According to r2SCAN+rVV10, triclinic yttrium rhodium bromide Y6RhBr10 (P-1, No. 2) has an E_form of -1.83 eV atom⁻¹.